Calculated properties

When Cd3HgS4 (space group Amm2, No. 38) is calculated with DFT (PBEsol), the direction-averaged hole mass m_h (harmonic mean) is 0.177 m0. When Al3B4P5As2 (space group Imm2, No. 44) (-0.75% biaxial strain in the (010) plane) is calculated with HSE06 hybrid DFT, the calculated minimum direct band gap is 0.352 eV. We ran DFT (PBEsol) on Na2LiPSe4 (space group I-4) and found that its effective mass of electrons is 0.86 m0. When Y3Ni3Zn2N2 (space group R-3m, No. 166) is calculated with DFT (PBEsol), the density of states N(E) averaged over approximately E_F ± 0.4 eV is 0.494 states/eV per atom. We ran DFT-LDA on 1T-SiTe2 (+2.4% uniaxial strain along [1-100], other dimensions held) and found that its density of states N(E) averaged over approximately E_F ± 0.2 eV is 0.483 states/eV per atom, its average v_F is 5.163 10⁵ m/s, its ΔE vs. the undeformed cell is 4.298 meV atom⁻¹ and its uniaxial stress (+ tensile, − compressive) is 1.858 GPa. We ran DFT (PBEsol) on Cu2GaAlTe2Se2 (space group C2) and found that its calculated E_gap is 0.41 eV. We ran SCAN+rVV10 on InAl2GaAs2Bi2 (space group Cm, No. 8) and found that its optical reflectivity at a wavelength of 589 nm is 42.37 %, its refractive index at 589 nm is 4.338, its optical extinction coefficient at a wavelength of 589 nm is 1.271, its refractive index at 193 nm is 0.982 and its optical extinction coefficient at a wavelength of 193 nm is 2.365. We ran DFT (PBEsol) on Ba5Se4Te (space group I4/m, No. 87) and found that its volume per atom is 36.5 Å^3/atom. We ran PET-OMat-S (machine-learned potential) on HfCr4Ga3 (space group P4/mmm, No. 123) and found that its bulk modulus is 112 GPa. When Y2InGa2As5 (space group I4mm, No. 107) is calculated with MACE-MPA-0 (machine-learned potential), the lowest zone-center optical phonon frequency (negative if imaginary) is -96.81 cm⁻¹. When MoAs2 (space group C2/m, No. 12) (+3.6% biaxial strain in the (001) plane, other dimensions held) is calculated with SCAN+rVV10, the density of states N(E) averaged over approximately E_F ± 0.2 eV is 0.430 states/eV per atom. When Nb6Ti7 (space group R-3m, No. 166) is calculated with PET-OMat-S (machine-learned potential), the lowest zone-center optical phonon frequency (negative if imaginary) is -35.13 cm⁻¹. We ran PET-OMAD-S (machine-learned potential) on Ga5Al3P8 (space group R3m, No. 160) and found that its enthalpy of formation is -0.46 eV per atom. When Al4PAs3 (space group Amm2, No. 38) is calculated with rSCAN, the enthalpy of formation is -0.67 eV per atom. When TaCoCu4 (space group F-43m, No. 216) is calculated with rMS-RPBEl, the density of states N(E) averaged over approximately E_F ± 0.2 eV is 0.404 states/eV per atom. We ran HSE06 hybrid DFT on Cs2RbTaS2Se2 (space group Ccc2, No. 37) and found that its enthalpy of formation is -1.33 eV per atom. We ran DD-r2SCANH on Sc6AsN5 (space group P31m) (+1% biaxial strain in the (0001) plane) and found that its calculated E_gap is 2.99 eV. When La2Ni2O5 (space group C2/c, No. 15) is calculated with r2SCAN meta-GGA, the volume per atom is 12.6 Å^3/atom. We ran PET-OMat-S (machine-learned potential) on MgCoIr2B (space group P4/mmm, No. 123) and found that its enthalpy of formation is -0.24 eV per atom. When MnCo4Ga3 (space group Pmmm, No. 47) (+2.4% biaxial strain in the (100) plane, other dimensions held) is calculated with DFT (PBEsol), the magnetization M is 0.58 μ_B/atom. When In2Ga3Al2P7 (space group R3m, No. 160) (-0.75% uniaxial strain along [1-100]) is calculated with r2SCAN meta-GGA, the volume per atom is 21.7 Å^3/atom. When dimorphite (As4S3) (space group Pnma) (-1% biaxial strain in the (001) plane) is calculated with HSE06+D3 (remark: doubtful: the cell may not be fully relaxed), the calculated E_gap is 2.94 eV. We ran SCAN+rVV10 on TcCuF6 (space group R-3) (remark: doubtful: the average over energy may be far from the value at the Fermi level itself, and can even change the other way) and found that its density of states N(E) averaged over approximately E_F ± 0.2 eV is 1.475 states/eV per atom. We ran DFT (PBEsol) on Mg2LaSmCu4 (space group P-6m2, No. 187) (-1% uniaxial strain along [0001]) and found that its spin polarization near the Fermi level is 65.17 %, its maximum atom-resolved spin moment is 5.503 Bohr magnetons, its ΔE vs. the undeformed cell is 0.201 meV atom⁻¹ and its uniaxial stress (+ tensile, − compressive) is -0.351 GPa. When Mg5TaO6 (space group C2/m, No. 12) is calculated with r2SCAN meta-GGA (remark: doubtful: a missing or small moment may come from starting with too little spin, or none), the average Ta-site bond length (6 nearest neighbors) is 2.224 Å. We ran r2SCAN meta-GGA on Ti6Ga2S (space group Fm-3m) and found that its enthalpy of formation is -0.57 eV per atom. We ran r2SCAN meta-GGA on UMn2Ge2 (space group I4/mmm, No. 139) (remark: doubtful: the average over energy may be far from the value at the Fermi level itself, and can even change the other way) and found that its density of states N(E) averaged over approximately E_F ± 0.2 eV is 1.277 states/eV per atom. We ran LAK on Co2IrAl4 (space group R-3m, No. 166) and found that its calculated E_gap is 0.00 eV. When TlInCuCl2Br2 (space group Cmmm, No. 65) is calculated with r2SCAN meta-GGA (remark: doubtful: it includes the strain energy of another functional's geometry), the energy relative to the Cmcm ordering is 0.413 meV atom⁻¹. When TaN (space group P-62m) is calculated with TM (remark: doubtful: the average over energy may be far from the value at the Fermi level itself, and can even change the other way), the density of states N(E) averaged over approximately E_F ± 0.2 eV is 0.095 states/eV per atom. When epsilon1-Cu3Ge is calculated with BEEF-vdW, the density of states N(E) averaged over approximately E_F ± 0.4 eV is 0.267 states/eV per atom. When Nb8Cd (space group I4/mmm, No. 139) is calculated with vdW-DF-C09, the density of states N(E) averaged over approximately E_F ± 0.2 eV is 1.030 states/eV per atom.